Simulation summary

Within PBE0-D3(BJ)/SMD//B3LYP-D4, Si-N bond breaking in silicon nitride (modeled by the cluster Si(NH<sub>2</sub>)(OH)<sub>2</sub>-NH<sub>2</sub>) by an aqueous F⁻/NH<sub>4</sub>⁺ etchant (associative mechanism, 3 additional explicit waters, preformed etchant complex at 1 mol/L) (remark: this method missed its lab check; in ωB97M-V/SMD it lies below a neighboring minimum, so is no barrier from that side) is found to have a relative Gibbs energy of TS2 (hydrogen transfer, 25 °C, separated reactants as zero) of 24.1 kJ mol⁻¹.
the aqueous cleavage of the Hf-N bond of Hf(OH)3-NHHf(OH)3 (a cluster model of the oxidised surface of a nitride of Hf) by H2O2 (keeping its O-O bond) (3 further explicit waters, etchant at 1 mol/L, a path on which the metal first binds the new group) was studied in r²SCAN-D4/SMD//B3LYP-D4 (remark: this method missed its lab check; in ωB97M-V/SMD it lies below a neighboring minimum, so is no barrier from that side; includes the metal's uptake of water; the metal may hold too few waters; forms with a further bridge, which can be much lower, were left out), where its relative Gibbs energy of TS2 (hydrogen transfer, 25 °C, separated reactants as zero) equals -165.5 kJ mol⁻¹ and its G<sub>rel</sub> of the 3rd TS (H transfer, T = 25 °C, zero at separated reactants) equals -197.3 kJ mol⁻¹.
Within r²SCAN-D4/SMD//B3LYP-D4, the NH<sub>3</sub>-assisted H<sub>2</sub>O<sub>2</sub> oxidation of the Si-Si bond of the Si model cluster SiF<sub>3</sub>-SiH<sub>3</sub> in aqueous solution (3 extra explicit H2O, preassociated etchant at 1 mol/L, multistep oxidation) (remark: this method missed its lab check; in ωB97M-V/SMD it lies below a neighboring minimum, so is no barrier from that side) is found to have a relative Gibbs energy of TS2 (hydrogen transfer, 25 °C, separated reactants as zero) of 12.0 kJ mol⁻¹.
H<sub>2</sub>F<sub>3</sub>⁻-induced Si–O bond scission in Si(CH<sub>3</sub>)(OH)<sub>2</sub>–OSi(OH)<sub>3</sub> (low-k OSG cluster model) in aqueous solution (with 3 extra explicit water molecules and 1 M etchant, via an associative route) was studied in ωB97M-V/C-PCM//B3LYP-D4 (remark: this method missed its lab check; in ωB97M-V/SMD it lies below a neighboring minimum, so is no barrier from that side), where its relative Gibbs energy of TS2 (hydrogen transfer, 25 °C, separated reactants as zero) equals 55.0 kJ mol⁻¹.
Within ωB97M-V/SMD//B3LYP-D4, Si-N bond breaking at SiF<sub>2</sub>-NH of the SiF<sub>2</sub>NH(SiH<sub>2</sub>NH)<sub>3</sub> ring, a model cluster for silicon nitride, by HF in the presence of H<sub>3</sub>O⁺ in water (associative mechanism, 3 additional explicit waters, preformed etchant complex at 1 mol/L) (remark: this method missed its lab check; in ωB97M-V/SMD it lies below a neighboring minimum, so is no barrier from that side) is found to have a relative Gibbs energy of TS2 (hydrogen transfer, 25 °C, separated reactants as zero) of -8.7 kJ mol⁻¹.
Within r²SCAN-D4/SMD//B3LYP-D4, the aqueous cleavage of the Ge-Si bond of Ge(OH)2-Si on an edge of a ten-atom cage cut from silicon and capped with H, as on a (100) face, with Si elsewhere (a cluster model of SiGe) by HF (with 3 extra explicit water molecules and 1 M etchant, via an associative route) (remark: this method missed its lab check; no saddle was found, so a constrained structure stands in for it) is found to have a ΔG‡(TS2) with respect to the separated reactants for Ge–Si bond scission at 25 °C of 120.8 kJ mol⁻¹.
Within ωB97M-V/SMD//B3LYP-D4, the cleavage of the Si–O bond in the Ga silicate model cluster SiF<sub>3</sub>-OGa(OH)<sub>2</sub>(H<sub>2</sub>O) by aqueous HF<sub>2</sub>⁻ (with 3 extra explicit water molecules and 1 M etchant, via an associative route) (remark: this method missed its lab check; in ωB97M-V/SMD it lies below a neighboring minimum, so is no barrier from that side; includes the metal's uptake of water; the metal may hold too few waters; forms with a further bridge, which can be much lower, were left out) is found to have a G<sub>rel</sub> of the 2nd TS (2 H transfers, T = 25 °C, zero at isolated reactants) of -28.4 kJ mol⁻¹ and a ΔG(TS4) vs. separated reactants (3 H transfers, 25 °C) of -28.2 kJ mol⁻¹.
the aqueous cleavage of the Si-N bond of Si(OSiH3)2(NH2)-NHSiH3 (a cluster model of silicon oxynitride) by H2F3⁻ (3 further explicit waters, etchant at 1 mol/L, associative path) was studied in r²SCAN-D4/SMD//B3LYP-D4 (remark: this method missed its lab check; in ωB97M-V/SMD it lies below a neighboring minimum, so is no barrier from that side), where its relative Gibbs energy of TS2 (hydrogen transfer, 25 °C, separated reactants as zero) equals -28.5 kJ mol⁻¹.
Within ωB97M-V/C-PCM//B3LYP-D4, the cleavage of the Si–Ge bond by aqueous HF<sub>2</sub>⁻ in the SiH<sub>2</sub>(GeH<sub>3</sub>)-GeH<sub>3</sub> cluster model of SiGe (with 2 extra explicit water molecules and 1 M etchant, via an associative route) (remark: this method missed its lab check; no saddle was found, so a constrained structure stands in for it) is found to have a ΔG‡(TS2) with respect to the separated reactants for Si–Ge bond scission at 25 °C of 70.8 kJ mol⁻¹.
Within LC-ωPBE-D3(BJ)/SMD//B3LYP-D4, the oxidation of the Ge–Si bond in the SiGe cluster model GeH(OH)<sub>2</sub>-SiH<sub>3</sub> by H<sub>2</sub>O<sub>2</sub> in aqueous solution (multistep oxidation in 1 M etchant with 3 extra explicit solvent waters) (remark: this method missed its lab check; in ωB97M-V/SMD it lies below a neighboring minimum, so is no barrier from that side) is found to have a ΔG‡(TS2) with respect to the separated reactants for Ge–Si bond scission at 25 °C of 99.2 kJ mol⁻¹.
Within ωB97M-V/SMD//B3LYP-D4, the cleavage of the Sn–O bond by HF in water for the Sn(OH)<sub>3</sub>-OSn(OH)<sub>3</sub> cluster model of SnO<sub>2</sub> (pathway with the entering group first bound to the metal, at 1 M etchant with 6 more explicit waters) (remark: this method missed its lab check; in ωB97M-V/SMD it lies below a neighboring minimum, so is no barrier from that side; includes the metal's uptake of water; the metal may hold too few waters; forms with a further bridge, which can be much lower, were left out) is found to have a G<sub>rel</sub> of the 2nd TS (2 H transfers, T = 25 °C, zero at isolated reactants) of -92.7 kJ mol⁻¹.
the aqueous cleavage of the Si-O bond of Si(C(CH3)3)(OH)2-OSiH3 (a cluster model of a low-k film or a silane's monolayer) by water (helped by H3PO4) (with 3 extra explicit water molecules and 1 M etchant, via an associative route) was studied in LC-ωPBE-D3(BJ)/SMD//B3LYP-D4 (remark: this method missed its lab check; in ωB97M-V/SMD it lies below a neighboring minimum, so is no barrier from that side; a structure keeps a stray imaginary mode), where its G(TS2) − G(separated reactants) for Si–O bond breaking with H transfer at 25 °C equals 109.8 kJ mol⁻¹.
Within r²SCAN-D4/SMD//B3LYP-D4, the aqueous cleavage of the Si-Si bond of SiF2-Si on an edge of a ten-atom cage cut from silicon and capped with H, as on a (100) face (a cluster model of silicon) by acid hydrolysis with H3O⁺ (with 3 extra explicit water molecules and 1 M etchant, via an associative route) (remark: this method missed its lab check; in ωB97M-V/SMD it lies below a neighboring minimum, so is no barrier from that side; probably too high, as the hydronium must stay beside the bond) is found to have a relative Gibbs energy of TS2 (hydrogen transfer, 25 °C, separated reactants as zero) of 74.5 kJ mol⁻¹ and a fourth transition-state free energy with respect to infinitely separated reactants (hydrogen transfer, 25 °C) of 103.4 kJ mol⁻¹.
Within PBE0-D3(BJ)/SMD//B3LYP-D4, the aqueous cleavage of the Si-O bond of Si(C6H5)(OH)2-OSiH3 (a cluster model of a low-k film or a silane's monolayer) by HF (3 further explicit waters, etchant at 1 mol/L, associative path) (remark: this method missed its lab check; in ωB97M-V/SMD it lies below a neighboring minimum, so is no barrier from that side) is found to have a relative Gibbs energy of TS2 (hydrogen transfer, 25 °C, separated reactants as zero) of 40.2 kJ mol⁻¹.
Within ωB97M-V/C-PCM//B3LYP-D4, the aqueous cleavage of the Si-O bond of Si(OH)3-OB(OH)3⁻ (a cluster model of borosilicate glass) by HF with H3PO4 (associative mechanism, 3 additional explicit waters, preformed etchant complex at 1 mol/L) (remark: this method missed its lab check; in ωB97M-V/SMD it lies below a neighboring minimum, so is no barrier from that side) is found to have a relative Gibbs energy of TS2 (hydrogen transfer, 25 °C, separated reactants as zero) of -4.5 kJ mol⁻¹.
Within ωB97M-V/SMD//B3LYP-D4, the wet-etch step in which HF and H<sub>3</sub>O⁺ in water jointly break the Si-N bond of the SiCN cluster model SiF<sub>3</sub>-NHCH<sub>3</sub> (associative mechanism, 3 additional explicit waters, preformed etchant complex at 1 mol/L) (remark: this method missed its lab check; no saddle was found, so a constrained structure stands in for it) is found to have a Gibbs energy change from the separated reactants to transition state 2 (formation of the Si–F bond accompanied by hydrogen transfer) at 25 °C of -26.6 kJ mol⁻¹.
Within LC-ωPBE-D3(BJ)/SMD//B3LYP-D4, the Ge–H bond of Ge(SiH<sub>3</sub>)<sub>3</sub>–H, a SiGe cluster model, cleaved by OH⁻ with N(CH<sub>3</sub>)<sub>4</sub>⁺ in water (reactants plus 3 explicit H2O, preformed etchant complex conc. 1 M, direct non-adduct route) (remark: this method missed its lab check; in ωB97M-V/SMD it lies below a neighboring minimum, so is no barrier from that side) is found to have a relative Gibbs energy of TS2 (hydrogen transfer, 25 °C, separated reactants as zero) of 117.7 kJ mol⁻¹.
Within ωB97M-V/SMD//B3LYP-D4, aqueous etching of the B–O linkage of the cluster BF<sub>2</sub>-OSi(OH)<sub>3</sub>, modelling borosilicate glass, by two HF molecules (associative mechanism, 3 additional explicit waters, preformed etchant complex at 1 mol/L) (remark: this method missed its lab check; in ωB97M-V/SMD it lies below a neighboring minimum, so is no barrier from that side) is found to have a G<sub>rel</sub> of the 2nd TS (2 H transfers, T = 25 °C, zero at isolated reactants) of -27.8 kJ mol⁻¹.
Within PBE0-D3(BJ)/SMD//B3LYP-D4, the aqueous cleavage of the Si-H bond of SiH(SiH3)2-H (a cluster model of silicon) by HF2⁻ (1 further explicit water, etchant at 1 mol/L, associative path) (remark: this method missed its lab check; no saddle was found, so a constrained structure stands in for it; with so few waters the separated reactants lie too high, so the etchant seems too reactive) is found to have a Gibbs free energy ΔG at 25 °C of the second transition state, in which the Si–H bond breaks and hydrogen is transferred, referenced to infinitely separated reactants of 83.3 kJ mol⁻¹.
Within r²SCAN-D4/SMD//B3LYP-D4, the HF<sub>2</sub>⁻-induced Si-Si cleavage of Si(OSiH<sub>3</sub>)(SiH<sub>3</sub>)<sub>2</sub>-SiH<sub>3</sub> in water (a cluster model of the Si side of the Si/native oxide interface) (with 3 extra explicit water molecules and 1 M etchant, via an associative route) (remark: this method missed its lab check; in ωB97M-V/SMD it lies below a neighboring minimum, so is no barrier from that side) is found to have a ΔG‡ of TS2 (Si–Si scission, 25 °C) measured from the separated reactants of 78.2 kJ mol⁻¹ and a ΔG(separated reactants → TS3) at 25 °C with 2 H transfers in TS3 of 75.0 kJ mol⁻¹.
the aqueous cleavage of the Si-Si bond of SiF-Si at a corner of a ten-atom cage cut from silicon and capped with H, as on a (111) face (a cluster model of silicon) by acid hydrolysis with H3O⁺ (3 further explicit waters, etchant at 1 mol/L, associative path) was studied in ωB97M-V/SMD//B3LYP-D4 (remark: this method missed its lab check; no saddle was found, so a constrained structure stands in for it; probably too high, as the hydronium must stay beside the bond), where its Gibbs free energy of TS2 (Si–Si cleavage and H transfer) relative to the separated reactants at 25 °C equals 165.0 kJ mol⁻¹.
Within PBE0-D3(BJ)/SMD//B3LYP-D4, the aqueous cleavage of the Si-Sn bond of SiH2(OH)-SnH3 (a cluster model of SiGeSn) by HF2⁻ (3 further explicit waters, etchant at 1 mol/L, associative path) (remark: this method missed its lab check; in ωB97M-V/SMD it lies below a neighboring minimum, so is no barrier from that side) is found to have a ΔG‡(TS2) with respect to the separated reactants for Si–Sn bond scission at 25 °C of 27.6 kJ mol⁻¹ and a fourth transition-state free energy with respect to infinitely separated reactants (hydrogen transfer, 25 °C) of -5.7 kJ mol⁻¹.
the aqueous oxidation of the Si-C bond in Si(OH)F<sub>2</sub>-CH<sub>2</sub>SiH<sub>3</sub>, a cluster model of SiC or SiCO, by H<sub>2</sub>SO<sub>5</sub> (3 extra explicit H2O, preassociated etchant at 1 mol/L, multistep oxidation) was studied in ωB97M-V/SMD//B3LYP-D4 (remark: this method missed its lab check; probably too high, as this functional overestimates saddles with a long O-O bond), where its ΔG of TS2 relative to the separated reactants (C–O formation, Si–C and O–O cleavage, H transfer, 25 °C) equals 134.1 kJ mol⁻¹.
Within PBE0-D3(BJ)/SMD//B3LYP-D4, OH⁻-driven scission of the Si–P bond of Si(OH)<sub>3</sub>–PH<sub>2</sub>, a cluster model of P-doped silicon, in aqueous solution (with 3 extra explicit water molecules and 1 M etchant, via an associative route) (remark: this method missed its lab check; in ωB97M-V/SMD it lies below a neighboring minimum, so is no barrier from that side) is found to have a ΔG‡(TS2) with respect to the separated reactants for Si–P bond scission at 25 °C of 12.0 kJ mol⁻¹.
Within ωB97M-V/C-PCM//B3LYP-D4, the aqueous oxidation of the Si-Si bond of SiF3-SiH2PH2 (a cluster model of phosphorus-doped silicon) by H2O2 (3 further explicit waters, etchant at 1 mol/L, multistep oxidation) (remark: this method missed its lab check; in ωB97M-V/SMD it lies below a neighboring minimum, so is no barrier from that side) is found to have a relative Gibbs energy of TS2 (hydrogen transfer, 25 °C, separated reactants as zero) of 35.4 kJ mol⁻¹.
the aqueous cleavage of the Ga-O bond of GaCl2(H2O)-OGa(OH)2(H2O) (a cluster model of Ga2O3) by HF with H3O⁺ (3 further explicit waters, etchant at 1 mol/L, its parts already together, a path on which the metal first binds the new group) was studied in r²SCAN-D4/SMD//B3LYP-D4 (remark: this method missed its lab check; no saddle was found, so a constrained structure stands in for it; includes the metal's uptake of water; the metal may hold too few waters; forms with a further bridge, which can be much lower, were left out), where its ΔG‡(TS2) with respect to the separated reactants for Ga–O bond scission at 25 °C equals -29.7 kJ mol⁻¹.
the aqueous cleavage of the Si-O bond of SiF3-OSiH3 (a cluster model of SiO2) by H3PO4 (no further explicit waters, etchant at 1 mol/L, associative path) was studied in ωB97M-V/SMD//B3LYP-D4 (remark: this method missed its lab check; in ωB97M-V/SMD it lies below a neighboring minimum, so is no barrier from that side), where its relative Gibbs energy of TS2 (hydrogen transfer, 25 °C, separated reactants as zero) equals 46.1 kJ mol⁻¹.
Within LC-ωPBE-D3(BJ)/SMD//B3LYP-D4, the aqueous-phase hydrolysis of the Si-N linkage by water in the SiF<sub>3</sub>-NHCH<sub>3</sub> cluster representing SiCN (neat H₂O, associative path, 3 added explicit H₂O) (remark: this method missed its lab check; a structure keeps a stray imaginary mode) is found to have a relative Gibbs energy of TS2 (hydrogen transfer, 25 °C, separated reactants as zero) of 13.7 kJ mol⁻¹.
Within LC-ωPBE-D3(BJ)/SMD//B3LYP-D4, the aqueous cleavage of the Si-O bond of Si(OSiH3)3-OH (a cluster model of SiO2) by water (helped by ethylenediamine) (3 further explicit waters, etchant at 1 mol/L, associative path) (remark: this method missed its lab check; in ωB97M-V/SMD it lies below a neighboring minimum, so is no barrier from that side) is found to have a relative Gibbs energy of TS2 (hydrogen transfer, 25 °C, separated reactants as zero) of 33.3 kJ mol⁻¹.
Within LC-ωPBE-D3(BJ)/SMD//B3LYP-D4, the wet-etch step in which HF and H<sub>3</sub>O⁺ in water jointly break the In-O bond of the In<sub>2</sub>O<sub>3</sub> cluster model In(OH)F(H<sub>2</sub>O)-OIn(OH)<sub>2</sub>(H<sub>2</sub>O) (explicit solvation by 3 extra waters, 1 molar etchant in preassociated form, bond from metal to entering group formed first) (remark: this method missed its lab check; a structure keeps a stray imaginary mode; includes the metal's uptake of water; the metal may hold too few waters; forms with a further bridge, which can be much lower, were left out) is found to have a ΔG of TS2 relative to the separated reactants (In–O formation and In–O cleavage, 25 °C) of -90.2 kJ mol⁻¹.
Within r²SCAN-D4/SMD//B3LYP-D4, the aqueous cleavage of the Si-Ge bond of SiH2F-GeH3 (a cluster model of SiGe) by F⁻ (3 further explicit waters, etchant at 1 mol/L, associative path) (remark: this method missed its lab check) is found to have a ΔG‡(TS2) with respect to the separated reactants for Si–Ge bond scission at 25 °C of 33.2 kJ mol⁻¹ and a free energy of intermediate 2, with the bond cleaved and a new group on the centre, relative to the isolated reactants at 25 °C of 31.5 kJ mol⁻¹.
HF<sub>2</sub>⁻-mediated scission of the Si–Sb bond in Si(OH)<sub>3</sub>–SbH<sub>2</sub> in water (Si:Sb cluster model) (with 3 extra explicit water molecules and 1 M etchant, via an associative route) was studied in ωB97M-V/C-PCM//B3LYP-D4 (remark: this method missed its lab check; in ωB97M-V/SMD it lies below a neighboring minimum, so is no barrier from that side), where its ΔG‡(TS2) with respect to the separated reactants for Si–Sb bond scission at 25 °C equals 18.9 kJ mol⁻¹.